Simulation summary

r²SCANh gives the indium gallium arsenide In3Ga5As8 [Pm, monoclinic] a computed largest eigenvalue gap in the neighborhood of the Fermi level of 0.837 eV and a computed electronic gap between occupied and empty levels of 0.837 eV.

PET-OMAD-S (machine-learned potential) predicts that the scandium zirconium tin carbide ScZrSnC [P6_3mc, hexagonal] has a formation energy of -0.82 eV/atom.

vdW-DF2 predicts that Ag2Pt3Cu3 [R-3m] (remark: doubtful: it includes the strain energy of another functional's geometry) has a formation energy of 0.10 eV/atom.

DFT-r2SCAN predicts that a Te dopant on a Ge site (site 2 of 3) in calcium metagermanate wollastonite [P-1, triclinic] (1 in 6) has a computed largest eigenvalue gap in the neighborhood of the Fermi level of 3.555 eV and a computed electronic gap between occupied and empty levels of 3.555 eV.

r²SCAN+SOC predicts that the (001) surface of Ca4PdIn intermetallic [C2/c, monoclinic] (11.2 Å film) (remark: doubtful: it includes the strain energy of another functional's geometry) has a surface energy of 0.68 J m-2.

HISS gives the Ag2GaBS4(100) surface [I-4, tetragonal] (11.0 Å film) an E_vac − E_VBM of 6.65 eV.

DFT-PBEsol predicts that SrAg2SeTe [P3m1, trigonal] has a volume per atom of 25.9 Å3/atom.

r²SCAN-L gives the potassium zirconium fluoride KZrF5 [Immm, orthorhombic] a computed VBM–CBM gap of 6.28 eV.

HSEsol+SOC predicts that the (11-20) surface of barium gold phosphide Ba2AuP [R-3m, rhombohedral] (4.6 Å film) has an E_vac − E_VBM of 3.53 eV.

DFT-PBEsol predicts that the (100) surface of MnFe7 intermetallic [Cmmm, orthorhombic] (5.6 Å film) has a total magnetic moment per atom of 2.51 μ_B/atom.

r²SCAN+D3(BJ)-ATM predicts that Se substituting for S in 1T-HfS2 [P-3m1] (1 in 18) has a computed largest eigenvalue gap in the neighborhood of the Fermi level of 1.399 eV and a computed electronic gap between occupied and empty levels of 1.399 eV. In experiments on undoped HfS2 (P-3m1), the band gap is 1.96 eV.

DFT-HSE06 gives a neutral missing Ra atom in radium scandium tungsten oxide Ra2ScWO6 [Fm-3m, cubic] (40-atom cell, from the pure elements) (remark: doubtful: it includes the strain energy of another functional's geometry) an E_form of 2.16 eV.